* Fe₅BeB₂ (213) surface in I4/mcm: r²SCAN E_surf 2.71 J/m2
* BiAuSc2O6 in P1: r2SCAN+rVV10 theoretical bandgap 1.44 eV
* RuVO₅ in P4/nmm: r2SCAN+rVV10 ρ 4.37 g/cm³, signed distance to the hull of all other phases (positive above) 265 meV/atom, cohesive energy Ec 5.22 eV per atom, DOS at the Fermi level 0.40 per eV per atom
* Mg₂Cr₃MoTe₈ in R-3m: r2SCAN+rVV10 largest site-resolved magnetic moment 3.21 Bohr magnetons, magnetization 0.36 T, magnetic energy difference ΔE = E_other − EFM (lowest-energy other order) 18 meV per magnetic atom
* Ta₂VFe₄Al in P4/mmm: r²SCAN net magnetization 0.00 Bohr magnetons per atom
* Au₂GeMoO₆ in C2/m: r²SCAN net magnetization 0.00 Bohr magnetons per atom
* CuHg₂NiO₄ (110) surface in P2/c: r²SCAN E_surf 0.42 J/m2
* Ra3Fe2ZrTi2Ge2N6 in P4/nmm: r²SCAN atomic volume 16.8 Å^3/atom
* PbHfSe₃ in Pnma: r2SCAN+rVV10 compression modulus 34 GPa
* Ni₂CoMoO₆ in Cmmm: r2SCAN+U atomic volume 12.1 Å^3/atom
* Ca₃N₂ (calcium nitride) in P-4c2: r²SCAN net magnetization 0.00 Bohr magnetons per atom
* ordered MgSe₀.₂S₀.₈ in I4/mmm: diffusion Monte Carlo on cohesion (with LDA's fixed nodes, against r2SCAN) DMC correction to E_coh -0.06 eV per atom